GGA-PBEsol predicts that the (110) Sc₅Ru₄In surface [P4/mmm] (slab thickness = 6.8 Å) has a density of states within about 0.2 eV of the Fermi level of 0.985 states/eV per atom.
r²SCAN predicts that the (110) InSn₂Se₄ surface [I4̄2d] (slab thickness = 10.4 Å) has a density of states within about 0.2 eV of the Fermi level of 0.398 states/eV per atom.